a-In-Ga-O (cation ratio In:Ga = 2:1), In atom (with a share of the trapped electrons; neighbours O at 2.05, 2.13, 2.14 and 2.35 Å; nearest metal Ga at 3.27 Å; 1.92 Å from the defect) at an O vacancy (charge 0; the missing O was bonded to 2 In and 1 Ga; nearest metals In at 1.9 Å, In at 2.1 Å, Ga at 2.2 Å, In at 3.6 Å and In at 3.6 Å)
functional: r²SCAN ΔSCF
remark: not checked against measurements; a learned potential made the glass; it may ionize in a larger cell
core-level In 3d binding-energy shift (relative to its element's mean in the defect-free film): -0.84 eV